First-principles data

Task: estimate the r2SCAN+rVV10 result for CrPt3 (No. 194).
Answer: energy of formation -0.29 eV per atom

Task: estimate the r2SCAN result for the (10-10) surface of Hf5In (P-62m) (9.4 Å film).
Answer: surface energy 2.22 J/m²

Task: estimate the PET-MAD-S 1.6 (machine-learned potential) result for the ordered CuIn0.5Al0.5S2(1 0 0) surface (No. 121) (d_slab = 10.8 Å).
Answer: surface energy 0.97 J/m²

Task: estimate the N12 result for the Au4In2Sb(10-11) surface (No. 166) (d_slab = 15.6 Å).
Answer: work function 4.16 eV

Task: estimate the PBEsol result for the (0001) surface of Mg3Hf3Zr (P63/m) (4.9 Å film).
Answer: density of states within about 0.2 eV of the Fermi level 1.093 states/eV per atom

Q: What does PET-OMat-S (machine-learned potential) give for the (110) surface of AuCu3 (Pmmm) (4.3 Å film)?
A: The surface energy is 1.13 J/m².

Q: What does PBEsol give for AlIrNiZr (No. 216) (remark: without LO-TO splitting)?
A: The top optical phonon is 280 cm⁻¹.

Task: estimate the HSE06 result for a neutral Sn vacancy (site 1 of 2) in Mg4GaSn3 (P4/mmm) (32-atom cell) (remark: doubtful).
Answer: density of states within about 0.4 eV of the Fermi level 0.376 states/eV per atom

Q: What does r2SCAN+SOC give for the Ir3Si(1 0 1) surface (No. 140) (d_slab = 6.6 Å)?
A: The density of states within about 0.2 eV of the Fermi level is 0.777 states/eV per atom.

Q: What does PBEsol give for Ca3O12Ru2Zn5 (No. 155)?
A: The net moment is 0.18 μB per atom.

Task: estimate the r2SCAN result for the Al_{Si} defect in barium thiosilicate (No. 40) (site fraction 1/4).
Answer: lattice constant a 10.14 Å, lattice constant b 10.69 Å, lattice constant c 7.423 Å, mean distance from the doped site to its 4 nearest neighbours 2.264 Å and change in volume per atom 0.392 %

Task: estimate the r2SCAN+SOC result for the GaNbZn(0 0 1) surface (No. 129) (d_slab = 13.6 Å).
Answer: density of states within about 0.2 eV of the Fermi level 0.465 states/eV per atom